Computed values

[HSE06@PBE] L-SbOF in Pnma: theoretical band-gap energy = 4.18 eV
[LDA] SnSb2Te4, ultrathin sheet: theoretical band-gap energy = 0.58 eV
[GW (G₀W₀@LDA)] H in Cmmm: theoretical band-gap energy = 14.08 eV; vs measured: H2 (solid, P63/mmc): optical gap 11.1 eV (solid hydrogen, absorption edge, approximate)
[SCAN] hexagonal MoPI in P-6m2, at 1.5 GPa: theoretical band-gap energy = 0.00 eV